Simulation summary

Compound; Space group; System; Theory; Remark; ΔH_f (E_F = E_VBM + E_g/2) [eV]
NbDyO4; I41/a, tetragonal; Dy monovacancy, in the growth that favours it most; r2SCAN with HSE06 band edges; further charges may be stable; 1.74